DFT results

* Mg3CdZn2Se6 in Cm, neutral Se vacancy (site 6 of 6), 36-atom cell: HSE06 calculated largest spacing between adjacent energy levels near the Fermi level 2.432 eV, calculated electronic gap between occupied and empty levels 2.432 eV
* SrCaAuN in No. 11, Pb$_{\mathrm{Ca}}$, 1 in every 8 substituted: WC (remark: doubtful: the moment doesn't fit the electron count, so bands are partly filled on this k-mesh) M$_{tot}$ per cell 0.886 Bohr magnetons, largest on-site spin moment 0.246 Bohr magnetons